Calculated properties

Task: estimate the r2SCAN+rVV10 result for Ca2AgBi [P4/mmm, No. 123].
Answer: Bi-site Vzz -26.0 ×10²¹ V/m², EFG asymmetry (Bi) 0.00, size of the Bi NMR quadrupolar coupling CQ 265 MHz and maximum bismuth nuclear quadrupole resonance (NQR) frequency 44.1 MHz

Q: What does r2SCAN+U give for Zn2FeTa2O8 [C2/c, No. 15]?
A: The Zn-site Vzz is 6.79 ×10²¹ V/m², the EFG asymmetry (Zn) is 0.33, the size of the Zn NMR quadrupolar coupling CQ is 20.0 MHz, the maximum zinc nuclear quadrupole resonance (NQR) frequency is 5.88 MHz, the Fe-site Vzz is 16.6 ×10²¹ V/m² and the EFG asymmetry (Fe) is 0.04.

Task: estimate the DFT-r2SCAN result for Ba2SrGa2 [P-3m1].
Answer: Ba-site Vzz -4.24 ×10²¹ V/m², EFG asymmetry (Ba) 0.00, size of the Ba NMR quadrupolar coupling CQ 24.2 MHz, maximum barium nuclear quadrupole resonance (NQR) frequency 12.1 MHz, Sr-site Vzz 7.40 ×10²¹ V/m² and EFG asymmetry (Sr) 0.00

Q: What does DFT-r2SCAN give for ScMg3Ag4 [P4/mmm]?
A: The Sc-site Vzz is -0.62 ×10²¹ V/m², the EFG asymmetry (Sc) is 0.00, the size of the Sc NMR quadrupolar coupling CQ is 3.31 MHz, the maximum scandium nuclear quadrupole resonance (NQR) frequency is 0.710 MHz, the Ag-site Vzz is -0.41 ×10²¹ V/m² and the EFG asymmetry (Ag) is 0.41.